Computed values

* amorphous SiO2 with 4.1 OH/nm², reaction O-[C5H15N2Si]* + MoCl5 → O-MoCl4* + [C5H15N2Si]Cl at a full inhibitor layer of tris(dimethylamino)(methyl)silane (bound by SiMe(NMe2)3 + H* → SiC5H15N2* + C2H7N; 1.4 per nm²), 1.45 nm² supercell: optB88-vdW//r²SCAN+rVV10 (remark: not checked against measurements; one patch of a glass that a learned potential made; the slab has a lower form) apparent barrier (transition state vs. separated reactants) 1.03 eV, reaction energy from the separated reactants to the adsorbed products -0.18 eV, overall reaction energy, separated reactants to separated products 0.42 eV
* Ru(0001) (clean surface), reaction HfI4 → HfI4* (between the inhibitors) at a full inhibitor layer of butanal (bound by butanal → C4H7O* + ½ H2; 3.8 per nm²), 1.57 nm² supercell: optB88-vdW//r²SCAN+rVV10 (remark: not checked against measurements; the inhibitors move aside, over an unknown barrier; the top may be a constrained point on the way into the layer) apparent barrier (transition state vs. separated reactants) -0.56 eV, ETS − EIS, with the adsorbed state as initial state (IS) 0.19 eV